First-principles data

Within PET-MAD-S 1.6 (machine-learned potential), NbMoCN (space group P3m1) (under biaxial strain of -2.4% in the (0001) plane) is found to have a V/N of 10.5 Å^3/atom.
Within PBE+D3(BJ), BiVS4 (space group P2/m) (under biaxial strain of +1% in the (100) plane) is found to have a V/N of 20.4 Å^3/atom.